{"compound": "interstitial C near the interface of SiO2 on the polar faces of 4H-SiC (model 3)", "system": "1.9 Å into the 4H-SiC from interface 1, the Si face, (0001), of 4H-SiC against SiO2, bonded to 1 C + 2 Si at charge +2, bonded to 4 Si at charge -2", "method": "HSE06", "remark": "one site in one model; its depth differs with its charge; this method missed its lab check", "(+2/+1) charge transition level above the VBM of 4H-SiC [eV]": 0.62, "+2/+1 transition level below the CBM of 4H-SiC [eV]": 2.51, "Et − Ev (+2/+1), a-SiO2 [eV]": 3.09, "(+2/+1) charge transition level below the CBM of amorphous SiO2 [eV]": 4.38}